rVV10 run on C₁₄H₁₂O₈S₄ (P1̄) (remark: doubtful: the cell isn't fully relaxed) finished: calculated band gap = 0.75 eV
r2SCAN run on Ru3CoAl4 (I4/mmm), +1% biaxial strain in the (110) plane finished: electronic density of states near the Fermi level (within about 0.2 eV) = 0.610 states/eV per atom, E_strained − E_unstrained = 2.944 meV per atom, average in-plane stress (tensile positive) = 3.758 GPa
PBEsol run on LaAg₂BiS₄ (P2/m) finished: formation energy = -0.79 eV per atom
GLLB-SC run on Pb2Mg2SSe3 (P4mm), +1.5% biaxial strain in the (110) plane finished: hole eff. mass (directional harmonic avg.) = 0.282 m_0
PBEsol run on Cu₂NBr (P6̄m2), on the lattice of Cu2NI finished: electronic density of states near the Fermi level (within about 0.4 eV) = 0.442 states/eV per atom
r2SCAN+D3(BJ)-ATM run on Cs₂Li₄UO₆ (P3̄m1) finished: formation energy = -2.32 eV per atom
r2SCAN run on Fe₅Ni₂ (C2/m) finished: electronic density of states near the Fermi level (within about 0.2 eV) = 0.677 states/eV per atom, spin polarisation near the Fermi level = -62.30 %, highest spin moment of any atom = 2.881 μB
rVV10 run on gamma-nitrogen, at 2 GPa finished: electron effective mass m* = 1.00 m_0
PBEsol run on CdTiSeO₆ (P3̄1c) (remark: without LO-TO splitting) finished: ω_max(Γ) = 703 cm^-1
r2SCAN+D3(BJ) run on zirconium triselenide (Cmcm), -3% biaxial strain in the (010) plane finished: longest Zr bond length in the first coordination shell = 2.816 Å, εzz (z normal to the (010) plane) = 1.320 %
LDA run on Li₄HF₃ (Pm3̄m) finished: B0 = 75 GPa
PET-OMat-S (machine-learned potential) run on WAu₃ (Pmmn), +1.5% uniaxial strain along [010] finished: V/N = 17.4 Å³/atom